{"formula": "BaSbO2Cl", "sg": "Cmcm", "case": "(100) surface, 8.7 Å film", "xc": "r²SCAN", "γ_surf [J/m^2]": 0.76}